r²SCAN and r²SCAN+rVV10 run on AgP3S6 (P2/c) (remark: has imaginary modes) finished: clamped-ion dielectric permittivity ε(∞) = 6.94, real part of the refractive index = 2.63, birefringence Δn = 0.846, electronic zero-frequency reflectivity R(0) = 0.202, αel = 34.3 Å³ per formula unit, ωLO,max = 658 cm^-1
r²SCAN run on Cu2S (P43212) finished: clamped-ion dielectric permittivity ε(∞) = 11.7, ionic contribution to the dielectric constant = 2.62, real part of the refractive index = 3.42, birefringence Δn = 0.120, electronic zero-frequency reflectivity R(0) = 0.299, αel = 8.14 Å³ per formula unit
r²SCAN and r²SCAN+rVV10 run on strontium calcium telluride Sr3CaTe4 (Cmmm) finished: clamped-ion dielectric permittivity ε(∞) = 5.51, ionic contribution to the dielectric constant = 5.10, real part of the refractive index = 2.35, birefringence Δn = 0.001, electronic zero-frequency reflectivity R(0) = 0.162, αel = 41.0 Å³ per formula unit
r²SCAN+U and HSE06 run on CoGe(BO3)2 (R-3) finished: clamped-ion dielectric permittivity ε(∞) = 3.43, ionic contribution to the dielectric constant = 5.17, real part of the refractive index = 1.85, birefringence Δn = 0.100, electronic zero-frequency reflectivity R(0) = 0.089, αel = 9.34 Å³ per formula unit
r²SCAN run on Sr2NF (R-3m) finished: clamped-ion dielectric permittivity ε(∞) = 4.26, ionic contribution to the dielectric constant = 16.2, real part of the refractive index = 2.07, birefringence Δn = 0.178, electronic zero-frequency reflectivity R(0) = 0.121, αel = 9.37 Å³ per formula unit
r²SCAN and r²SCAN+rVV10 run on K2AgBi intermetallic (Cmcm) finished: clamped-ion dielectric permittivity ε(∞) = 7.53, ionic contribution to the dielectric constant = 4.03, real part of the refractive index = 2.74, birefringence Δn = 0.583, electronic zero-frequency reflectivity R(0) = 0.217, αel = 22.7 Å³ per formula unit
HSE run on Sr3CaSn4O12 (Pm) finished: clamped-ion dielectric permittivity ε(∞) = 3.80, real part of the refractive index = 1.95, birefringence Δn = 0.006, electronic zero-frequency reflectivity R(0) = 0.104, αel = 30.1 Å³ per formula unit
r²SCAN run on KGa3 intermetallic (I-4m2) finished: clamped-ion dielectric permittivity ε(∞) = 25.8, ionic contribution to the dielectric constant = 3.95, real part of the refractive index = 5.08, birefringence Δn = 0.782, electronic zero-frequency reflectivity R(0) = 0.451, αel = 20.3 Å³ per formula unit